First-principles data

Calculations on substitutional Li on the Ga site adjacent to substitutional Fe on the Ga site in beta-gallium sesquioxide in C2/m, #12 (charge 0, spin 5/2, on the Ga site with 4 O at a mean 1.84 Å and the Ga site with 6 O at a mean 2.00 Å, about C1 symmetry, nucleus: Fe with 6 O at 1.73 to 2.11 Å, part of the defect and with the most spin) with HSE06 (remark: transition-metal guests' couplings missed their lab check; the orbital term is left out, and may be large) yield an isotropic ⁵⁷Fe hyperfine coupling a of -14.8 MHz and an axial ⁵⁷Fe hyperfine coupling b (A∥ = a + 2b) of -3.35 MHz. Calculations on substitutional Ti on the Si site adjacent to substitutional S on the C site in 4H-carborundum (lowest formation energy configuration for each q) with DD-r²SCAN (remark: not checked against measurements) yield a transition level above valence band (+1/0) of 2.86 eV, a pressure coefficient of the transition level's height above the valence band (+1/0) of 6 meV/GPa and a pressure coefficient of the transition level's depth below the conduction band (+1/0) of -3 meV/GPa. Calculations on a surface O atom (bonded to H, and to Si of the adsorbate; accepting an H bond from N, donating an H bond to O; 0.9 Å above the adsorbate-free surface's top heavy atom) beside reacted SiMe3Cl (split into C3H10OSi (with OH from the slab, with no bond to the surface) and Cl (on Ga)) on GaN(10-10), with one OH on each top Ga and one H on each top N (coverage 1.01 per nm²) with r²SCAN ΔSCF on r²SCAN+rVV10 geometries (remark: its lab check passed, but had no case like this; other products may be lower) yield a core-level O 1s binding energy (from the vacuum level of the adsorbate-free surface, calibrated to one measured line) of 536.15 eV. With RPBE ΔSCF on r²SCAN+rVV10 geometries, we obtain for a surface Ru atom (bonded to H, O and 9 Ru; 1.1 Å below the adsorbate-free surface's top heavy atom; one of 2 alike) beside reacted SiH3(NEt2) (split into C4H11NSi (on O and Ru) and 2 × H (on Ru)) on Ru(0001), with a quarter layer of O in hcp hollows (2×2) (coverage 0.99 per nm²) (remark: its lab check passed, but had no case like this; other products may be lower) a core-level Ru 3d5/2 binding energy (from the Fermi level, calibrated to one measured line) of 279.94 eV and a core-level Ru 3d5/2 binding-energy shift (relative to the substrate's own line) of -0.06 eV. With RPBE//rev-vdW-DF2, we obtain for bond scission in adsorbed CH3CH(CH2)NCHCH yielding CH3C(CH2)NCHCH* + H* on the Ni/Si termination of NiSi(010) (Miller indices for b < a < c) an activation barrier from the adsorbed reactant of 0.96 eV. With HSE06, we obtain for substitutional Hg on the Al site in α-aluminum(III) oxide in R-3c, #167 (charge +1, spin 1, about C3 symmetry, nucleus: Al with 6 O at 1.84 to 1.98 Å, 3.27 Å from the atom with the most spin, mean of 3 alike) (remark: the isotropic part lacks core polarization) an isotropic ²⁷Al hyperfine coupling a of -3.41 MHz and an axial ²⁷Al hyperfine coupling b (A∥ = a + 2b) of 0.35 MHz. With rev-vdW-DF2, we obtain for a 5-atom Mg cluster on bare rutile TiO2(110) (unreacted with the surface) (remark: the same calculation in r2SCAN+rVV10 missed its lab check; a larger cell may hold a lower, longer shape; the program warned about an electronic state; depends on the slab's thickness) an energy of the heaped or upright form less the flat-lying form of -0.15 eV. With DD-PBE0 on HSE06 geometries, we obtain for N on O's site next to Si on Ge's site in rutile GeO2 in P42/mnm (charge 0, spin 1/2, about C2v symmetry, nucleus: O with 3 Ge at 1.89 to 1.90 Å, 2.51 Å from the atom with the most spin) an isotropic ¹⁷O hyperfine coupling a of 5.50 MHz, an axial ¹⁷O hyperfine coupling b (A∥ = a + 2b) of -1.12 MHz, a quadrupole coupling eQVzz/h of ¹⁷O of 7.69 MHz and a net spin on the atom (in its Voronoi cell) of 0.000 electrons. Calculations on a Zn atom (neighbours O at 1.90 and 1.93 Å; nearest metal Zn at 2.59 Å; 2.83 Å from the defect) at an O vacancy holding one H (charge 0; as H on metal; the missing O was bonded to 1 Ga and 3 Zn; nearest metals Ga at 2.0 Å, Zn at 2.0 Å, Zn at 2.5 Å, Zn at 2.5 Å and Zn at 2.8 Å) in a-Ga-Zn-O (cation ratio Ga:Zn = 1:2) with LAK on r²SCAN geometries (remark: not checked against measurements; a learned potential made the glass; the isotropic part lacks core polarization; this form is never the stable one in HSE06) yield an isotropic ⁶⁷Zn hyperfine coupling of 351 MHz, a principal ⁶⁷Zn hyperfine value (smallest in size) of 339 MHz, a principal ⁶⁷Zn hyperfine value (middle in size) of 343 MHz and a principal ⁶⁷Zn hyperfine value (largest in size) of 371 MHz. Calculations on the band of the Hf-Cl stretch of Cl bonded to Hf (mixed with the motion of the slab's own bonds; the lower in wavenumber of 2 such; 2 modes per cell) at the reacting site before the step HfCl3* → HfCl2* + Cl* (earlier: HfCl4 dissociates at its bond to Cl) on bare Si(100), with buckled dimers (p(2×2)) (1.2 nm² cell) with r²SCAN+rVV10 (remark: not checked against measurements; less sure, as it couples to atoms that were held) yield an infrared intensity (per cell, field normal to the surface) of 3.1 km/mol. With HSE06 ΔSCF on r²SCAN+rVV10 geometries, we obtain for a Cl atom (bonded to Si; accepting an H bond from O) of intact adsorbed SiCl4 on hydroxylated m-ZrO2(-111) at a bridging OH coverage of 4.5 nm⁻² (surface coverage 0.75 nm⁻²) (remark: not checked against measurements; partly dissociated, with a bond stretched by over 18%; a bond of the surface opens) a core-level Cl 2p3/2 binding-energy shift (relative to Cl bonded to Si in gaseous SiCl4) of -3.42 eV. With r2SCAN, we obtain for Rh interstitial in a-Na2Si2O5 (for q = +1, averaged over cells with only the lowest-energy site of each counted) (remark: this method missed its lab check; a learned potential made the glass) a distance from Rh to its nearest atom of 2.04 Å. Calculations on the reaction Al-O-H* + SiMe3(NMe2) → Al-O-SiMe3* + HNMe2 (next cycle's ligand exchange; following O-H* + AlMe3 → O-AlMe2* + CH4 and then O-AlMe2* + H2O → O-AlMe(OH)* + CH4 and then O-AlMe(OH)* + H2O → O-Al(OH)2* + CH4; the grafted Al is bonded to one O and one OH of the surface) on (101) surface of α-cristobalite SiO2 with 4.9 Q³ silanols per nm² (1.63 nm² supercell) with HSE06-D3(BJ)//r²SCAN+rVV10 with a ωB97M-V cluster correction (remark: r2SCAN+rVV10 missed its lab check on barriers; a higher saddle may lie on the way; the barrier may be largely the molecule's release from another site; the saddle covers only a later part of the step; the saddle covers only part of the step; the starting surface has a lower form) yield a reverse barrier (from the adsorbed products) of 1.06 eV. Calculations on substitutional Sr on the Hf site adjacent to substitutional Si on the Hf site in hafnium zirconate (HfZrO4) in Pc, #7 (polar orthorhombic phase, Hf and Zr in alternate (001) planes, charge -1, spin 1/2, about C1 symmetry, nucleus: Zr with 7 O at 2.06 to 2.34 Å, 2.15 Å from the atom with the most spin) with PBEsol on HSE06 geometries (remark: this charge is never the stable one; the isotropic part lacks core polarization) yield an axial ⁹¹Zr hyperfine coupling b (A∥ = a + 2b) of -2.99 MHz. With r²SCAN+rVV10, we obtain for a substrate-free Hf0.5Zr0.5O2 film with a thickness of 6 cation layers, cut parallel to the (010) plane of the polar Pca21 crystal (polar axis c, Hf and Zr in alternate planes, 2×1 cell, bare, doped with 2 Gd for Hf and 1 O vacancy per 53 Å² cell, dopants in the second cation layer) (remark: not checked against measurements; includes a move of the O vacancy to the surface) a mean effective coordination number of Gd of 7.0, a mean bond length of Gd of 2.335 Å, a mean Bader charge of Gd of 2.12 e, a shortest distance from Gd to Gd of 3.60 Å, a shortest distance from Gd to O vacancy of 3.86 Å and a mean change in the bond vectors far from the dopants of 0.05 Å. With r2SCAN, we obtain for Li diffusing by the vacancy mechanism in niobium diboride (NbB2) in P6/mmm, #191 (Nb-site substitutional–vacancy pair, vacancy also on the Nb site) (remark: not checked against measurements; the ideal crystal is unstable in this method) a solute-vacancy binding energy (positive if they attract) of 0.02 eV. With PBE0-D3(BJ)/SMD//B3LYP-D4, we obtain for HO2⁻-induced Si–N scission in Si(CH3)(NH2)2-NHSiH3 (a cluster mimicking SiCN) in aqueous medium via a pathway that preserves the reagent's O–O bond (3 additional explicit water molecules, 1 M etchant, associative mechanism) (remark: this method missed its lab check; the change with temperature is unreliable; ωB97M-V's Si-N barriers are far below those from measured etch rates) a log10 of the Eyring rate per bond in s⁻¹ (80 °C, 1 mol/L of etchant) of 1.5. With HISS, we obtain for a •N≡Ga3 dangling bond with an added H, near the interface of Si3N4 on polar-face GaN (1.0 Å inside GaN from interface 2, Si3N4/GaN on the (000-1) N face) (remark: one site in one model; the defect moves or rebonds away from this site; a lower structure may be missing; not checked against measurements) a binding energy (positive if bound) relative to a free H atom (Fermi level at mid-gap of GaN) of 3.64 eV and a binding energy (positive if bound) relative to a free H atom (Fermi level at the CBM of GaN) of 1.61 eV. With r2SCAN, we obtain for Al on Si at the coincident-site interface of tetragonal MoSi2 (110) and β Si3N4 (0001) (area per solute 0.53 nm², supercell with 3:1 surface cells, rotation angle 29.9°, in-plane strains in Si3N4 of 3.1% and 2.8%) (remark: not checked against measurements; an idealized interface, with no sites tried inside the Si3N4) a segregation energy from a substitutional site in bulk MoSi2 (negative if bound) (most stable site) of -0.08 eV. With optB86b-vdW on r²SCAN geometries, we obtain for solute Ru atoms in nickel disilicide (NiSi2) in Fm-3m, #225 (chemical-potential range limited by precipitation of the pure elements or by vacancies forming spontaneously, without other compounds as competing phases) (remark: not checked against measurements) an equilibrium activation energy of diffusion as an interstitial, from its most stable site (Ni-rich) of 4.25 eV and an equilibrium activation energy of diffusion as an interstitial, from its most stable site (Si-rich) of 5.20 eV. Calculations on Na migration by the vacancy mechanism in Ti2AlN in P63/mmc (on Al's site, paired with a vacancy of Al) with r2SCAN (remark: this method missed its lab check) yield an activation energy of diffusion at a fixed vacancy concentration of 0.74 eV. With PBEsol, we obtain for Ni migration by the vacancy mechanism in W in Im-3m (path: the lowest for long-range travel, on W's site, paired with a vacancy of W) (remark: this method missed its lab check) a lowest principal value of the saddle's elastic dipole less the ground state's orientation average (positive if it expands the crystal) of -4.6 eV, a middle principal value of the saddle's elastic dipole less the ground state's orientation average (positive if it expands the crystal) of 2.2 eV and a highest principal value of the saddle's elastic dipole less the ground state's orientation average (positive if it expands the crystal) of 2.4 eV. Calculations on a silicon dangling bond with two O back-bonds and one Si back-bond near the SiO2/Si(110) interface (1.4 Å into the amorphous SiO2 from interface 1, total charge 0, reaction: Si• + NH3 → Si-NH2 + H) with LC-ωPBE + transition-state theory with a kT/h prefactor (remark: one path at one site in one model; the bonds that change differ from those named; the released atom ends up bonded, not free; only one step of a longer route, starting from an intermediate; not checked against measurements) yield a log10 of the zero-point-corrected reverse rate per second (at 125 °C) of 6.6 and a log10 of the zero-point-corrected reverse rate per second (at 400 °C) of 9.4. Calculations on an O atom (bonded to 2 In and 1 Ga; to 2 In, 1 Ga and 1 Zn without the defect; 2.79 Å from the defect) at an O vacancy holding one H (charge -1; as H on metal; the missing O was bonded to 3 In and 1 Ga; nearest metals Ga at 1.8 Å, In at 2.2 Å, In at 2.4 Å, In at 2.5 Å and Ga at 3.4 Å) in amorphous mixed oxide of indium, gallium and zinc in the atomic proportions 2:1:2 with r2SCAN (remark: not checked against measurements; a learned potential made the glass; it may ionize in a larger cell; metals trap two of the electrons, and in HSE06 such forms are almost never as stable as charge +1; without the cell's charged background, about 0.2 eV higher per unit of positive charge; with the core hole its sign may differ) yield an initial-state O 1s binding-energy shift (relative to its element's mean in the defect-free film) of -0.33 eV and an initial-state O 1s binding-energy shift (relative to the same atom without the defect) of -0.33 eV.